DFT results

Crystal & Symmetry & Case & Method & Remark & Result \\
\hline
Ir & Fm-3m & magnesium on the iridium sublattice at the γus configuration for (111) slip by 1/6[11-2] & RPBE on r2SCAN geometries & not checked against measurements & ΔE_seg (site adjacent to the fault plane, nearest position, negative = segregation favored) -0.156 eV \\
transition state of the gas-phase ligand exchange Cu(Me-amd) + AlH3 → CuH + AlH2(Me-amd) & - & singlet path, step 2 of 2; Me-amd: N,N'-dimethylacetamidinate & ωB97X-D3(BJ) & - & distance between the Al and N atoms that become bonded in the reaction 1.92 angstrom; Al-N Mayer bond order (bond formed by the reaction) 1.00 \\
bixbyite In2O3 & - & Co atom occupying an In lattice site, charge +1, spin 1/2, on the In site with 6 O at a mean 2.18 Å, about S6 symmetry, nucleus: In with 6 O at 2.12 to 2.27 Å, 3.3 Å from the atom with the most spin, mean of 6 alike & HSE06 & - & NQCC of ¹¹⁵In 156 MHz; quadrupolar asymmetry parameter ηQ 0.79; spin density integrated over the atom's Voronoi cell 0.002 electrons; net s-electron spin within the atom's projector augmented-wave sphere 0.001 electrons; p contribution to the site's PAW-sphere spin magnetisation 0.001 electrons \\
a-In–Ga–Zn–O with cation ratio In:Ga:Zn = 2:1:3 & - & Zn atom (bonded to 5 O; to 4 O without the defect; 2.99 Å from the defect) at an O vacancy holding one H (charge -1; as H on metal; the missing O was bonded to 2 In, 1 Ga and 1 Zn; nearest metals In at 2.1 Å, Zn at 2.1 Å, Ga at 2.1 Å, In at 2.2 Å and Zn at 3.3 Å) & LAK on r2SCAN geometries & such values missed their lab check; a learned potential made the glass; metals trap two of the electrons, and in HSE06 such forms are almost never as stable as charge +1; includes a lasting rearrangement of the glass & QCC C_Q for Zn-67 -23.0 MHz \\
InGaZnO4 in the amorphous state & - & O atom (of a hydroxyl; neighbours In at 2.09 Å (which has 5 O), Zn at 2.09 Å (4 O), In at 2.27 Å (6 O); H at 1.001 Å; 1.0 Å from the defect) at interstitial H (charge +1; as a hydroxyl; nearest metals In at 2.4 Å, In at 2.7 Å, Zn at 2.8 Å, Ga at 2.8 Å and In at 2.9 Å) & r2SCAN & not checked against measurements; a learned potential made the glass; without the cell's charged background, about 0.2 eV higher per unit of positive charge; with the core hole its sign may differ & O 1s BE shift (initial state only) vs. mean O BE of the defect-free film 0.99 eV; initial-state chemical shift of the O 1s XPS binding energy from the same atom's defect-free value 1.60 eV \\
gas-phase reaction GeH3I → GeH3 + I & - & - & a collision-limit estimate on r2SCAN-D4//PBE0-D3(BJ) & not checked against measurements & log10 of the upper-bound first-order rate constant (s⁻¹) in the high-pressure limit at 200 °C -13.2; log10 of the upper-bound first-order rate constant (s⁻¹) in the high-pressure limit at 300 °C -8.1; log10 of the upper-bound first-order rate constant (s⁻¹) in the high-pressure limit at 400 °C -4.5 \\
Σ19 (532)[-111] symmetric tilt grain boundary in CsCl-type NiAl & - & - & r2SCAN & may depend on the cell's size & minimum Al–Al separation 2.59 angstrom; minimum Al-Ni distance 2.33 angstrom; minimum Ni–Ni separation 2.50 angstrom \\
GeCl4/RuAl(110) adsorption system with a bare substrate & - & coverage 1.00 per nm², reacted: split into GeCl (on Ru) and 3 × Cl (on Al and Ru), 3 Ge-Cl bonds opened & r2SCAN+rVV10 & - & dispersion component of the adsorption energy from the nonlocal correlation functional -0.67 eV \\